Calculations on orthorhombic Ba3Ti2SnO9 (space group #65) (under 10 GPa pressure) with PBEsol+U yield a mh* (harmonic average over directions) of 1.095 m_e.
Calculations on rhombohedral bismuth ferrite (space group #161) (+2.4% (0001) biaxial strain) with PBEsol (remark: doubtful) yield a mh* (harmonic average over directions) of 3.709 m_e and an energy relative to the unstrained structure of 12.43 meV per atom.
With r2SCAN+D3(BJ), we obtain for monoclinic Sr2ScTaO6 (space group #15) (remark: doubtful) a mh* (harmonic average over directions) of 1.962 m_e.
Calculations on monoclinic In5AlP2As4 (space group #6) with r2SCAN yield a mh* (harmonic average over directions) of 0.090 m_e.